First-principles data

ordered W₀.₇₅Mo₀.₂₅S₁.₅Se₀.₅ (P3m1, No. 156)
functional: GFN1-xTB (tight binding)
hole mass (harmonic mean over directions): 0.724 m_e